Calculated properties

| Crystal | Space group | Theory | Formation enthalpy [eV/atom] |
|---|---|---|---|
| BaSnMoO6 | Pna21 | r²SCAN | -2.31 |